Simulation summary

[r2SCAN-L] Mo5CrC6 in Imm2: density of states within about 0.4 eV of the Fermi level = 0.266 states/eV per atom
[r2SCAN+SOC] hexagonal LuAuSi in No. 187 (remark: doubtful): density of states within about 0.4 eV of the Fermi level = 0.251 states/eV per atom
[WC] tetragonal V3Mo2Pd in No. 123, neutral Mo-on-vanadium antisite defect (Mo_V) (next to 8 Mo and 6 V), 24-atom host supercell: density of states within about 0.4 eV of the Fermi level = 1.036 states/eV per atom
[LDA] tetragonal CaScPt2Al in No. 119, neutral Ca-on-Sc antisite defect (Ca_Sc), 45-atom host supercell: density of states within about 0.4 eV of the Fermi level = 0.564 states/eV per atom
[r2SCAN] tetragonal Co5Pt3Pd2 in No. 123, Au on the Co site (Au_Co) (next to 4 Co, 4 Pd and 4 Pt), 10% Au-doped (remark: doubtful: the cells may be in different spin or electronic states, so their differences needn't come from the stated change): density of states within about 0.4 eV of the Fermi level = 0.730 states/eV per atom, spin polarisation near the Fermi level = -60.16 %, largest spin moment on one atom = 2.250 μB
[HSE12] monoclinic Cu2HgGeSe2Te2 in No. 5, Cd on the Hg site (Cd_Hg), sublattice concentration 1/4: density of states within about 0.4 eV of the Fermi level = 0.005 states/eV per atom
[LDA] cubic Laves phase TaCr2, Mn on the Cr site (Mn_Cr), sublattice concentration 1/16: density of states within about 0.4 eV of the Fermi level = 1.144 states/eV per atom
[r2SCAN+SOC] cubic CuSbTe in No. 198, Cl on the Te site (Cl_Te), sublattice concentration 1/8: density of states within about 0.4 eV of the Fermi level = 0.493 states/eV per atom
[vdW-DF-cx] trigonal TiPt4S4Se6 in No. 156, neutral Pt-on-Se antisite defect (Pt_Se) (site 3 of 6), 45-atom host supercell: density of states within about 0.4 eV of the Fermi level = 0.232 states/eV per atom
[BEEF-vdW] ScTiRh in P4/nmm, Ir substituting for Rh, 1 in 8: density of states within about 0.4 eV of the Fermi level = 1.052 states/eV per atom
[r2SCAN] tetragonal BaCaTa2O6 in No. 123, neutral vacancy on the Ta sublattice (V_Ta), 40-atom host supercell: density of states within about 0.4 eV of the Fermi level = 0.135 states/eV per atom
[HSE06] rhombohedral Ti8C5 in No. 166, Cl on the C site (Cl_C) (site 2 of 3), 5% Cl-doped: density of states within about 0.4 eV of the Fermi level = 0.323 states/eV per atom
[HSE06] tetragonal Ca2PdNi3As4 in No. 115, neutral Pd-on-Ca antisite defect (Pd_Ca), 30-atom host supercell: density of states within about 0.4 eV of the Fermi level = 0.426 states/eV per atom
[GAM] monoclinic LaRhSi2 in No. 11: density of states within about 0.4 eV of the Fermi level = 0.646 states/eV per atom
[BEEF-vdW] Mg2Au9Zn in P4/mmm, neutral B interstitial, 24-atom cell: density of states within about 0.4 eV of the Fermi level = 0.284 states/eV per atom
[PBEsol] trigonal Cu2Al3 in No. 164, Zn on the Cu site (Zn_Cu), sublattice concentration 1/12: density of states within about 0.4 eV of the Fermi level = 0.288 states/eV per atom
[WC] hexagonal La3IrIn3Sn2 in No. 189: density of states within about 0.4 eV of the Fermi level = 0.443 states/eV per atom
[r2SCAN] SrCa2Zn2 in I4/mmm, Ni substituting for Zn, 25% Ni: density of states within about 0.4 eV of the Fermi level = 0.822 states/eV per atom
[HSE06] tetragonal Y2Rh3GaGe4 in No. 115: density of states within about 0.4 eV of the Fermi level = 0.368 states/eV per atom
[LAK] TaNb2SiC4 in P3m1, neutral C interstitial, 32-atom cell: density of states within about 0.4 eV of the Fermi level = 0.326 states/eV per atom
[r2SCAN] monoclinic W4Ir4MnCo7 in No. 8, well-separated dopants: density of states within about 0.4 eV of the Fermi level = 0.593 states/eV per atom, spin polarisation near the Fermi level = -3.45 %, net spin moment of the cell = 18.09 μB, largest spin moment on one atom = 3.191 μB, interaction energy of the pair (negative for attraction) = 0.007 eV
[PBEsol] cubic Fe3As in No. 223, neutral Fe-on-As antisite defect (Fe_As), 32-atom host supercell: density of states within about 0.4 eV of the Fermi level = 0.755 states/eV per atom, spin polarisation near the Fermi level = -21.04 %, net spin moment of the cell = 56.97 μB, largest spin moment on one atom = 2.530 μB
[PBEsol] Sr2MnPt7P3 in F222, S substituting for P (4-fold site), 1 in 6: density of states within about 0.4 eV of the Fermi level = 0.343 states/eV per atom, spin polarisation near the Fermi level = 14.79 %, net spin moment of the cell = 9.393 μB, largest spin moment on one atom = 4.086 μB
[PBEsol] monoclinic Ta5W5Mo2 in No. 12, neutral vacancy on the Ta sublattice (V_Ta) (next to 2 Mo, 6 Ta and 6 W), 36-atom host supercell: density of states within about 0.4 eV of the Fermi level = 0.636 states/eV per atom